DFT results

compound	system	functional	remark	result
gas-phase reaction SiHCl3 + H2O → SiCl3(OH) + H2	-	r²SCAN-D4//PBE0-D3(BJ)	-	reaction enthalpy at 298 K -100.4 kJ mol⁻¹
gas-phase reaction Se(vinyl)2 → SeH(vinyl) + C2H2	-	ωB97M(2)//PBE0-D3(BJ)	not checked against measurements	reaction enthalpy at 298 K 143.5 kJ mol⁻¹
gas-phase reaction Bi(OiPr)3 + NH3 → Bi(NH2)(OiPr)2 + iPrOH	-	r²SCAN-D4//PBE0-D3(BJ)	not checked against measurements	reaction enthalpy at 298 K 39.0 kJ mol⁻¹
ligand redistribution MoO2Cl2(g) + AlH(CH3)2(g) → MoH(O)2Cl(g) + Al(CH3)2Cl(g)	-	CCSD(T)//ωB97X-D3(BJ)	not checked against measurements	enthalpy of reaction at 298 K -44.4 kJ mol⁻¹
the gas-phase oxidative addition Ru(chd)(CO)2 + CH4 → RuH(CH3)(chd)(CO)2	chd: 1,3-cyclohexadiene	PBE0-D3(BJ)//ωB97X-D3(BJ)	the same calculation in ωB97M-V missed its lab check on transition metals' reaction enthalpies; a species has a lower, rearranged form	enthalpy of reaction at 298 K 48.0 kJ mol⁻¹
gas-phase reaction V(NMe2)4 → VH(NMe2)3 + MeN=CH2	-	ωB97M-V//PBE0-D3(BJ)	not checked against measurements	reaction enthalpy at 298 K 187.7 kJ mol⁻¹; Gibbs free energy of reaction at 298 K and 1 bar 131 kJ mol⁻¹; Gibbs free energy of reaction at 500 K and 1 bar 91 kJ mol⁻¹; Gibbs free energy of reaction at 700 K and 1 bar 51 kJ mol⁻¹
ligand redistribution MoO2F2(g) + SiH2Cl2(g) → MoO2ClF(g) + SiH2ClF(g)	-	ωB97M-V//ωB97X-D3(BJ)	not checked against measurements	enthalpy of reaction at 298 K -42.0 kJ mol⁻¹; Gibbs free energy of reaction at 100 °C and 1 bar -46.1 kJ mol⁻¹; Gibbs free energy of reaction at 200 °C and 1 bar -47.1 kJ mol⁻¹; Gibbs free energy of reaction at 300 °C and 1 bar -48.1 kJ mol⁻¹; Gibbs free energy of reaction at 400 °C and 1 bar -49.1 kJ mol⁻¹
gas-phase reaction Al(NMe2)3 + HF → AlF(NMe2)2 + HNMe2	-	ωB97M(2)//PBE0-D3(BJ)	not checked against measurements	reaction enthalpy at 298 K -101.1 kJ mol⁻¹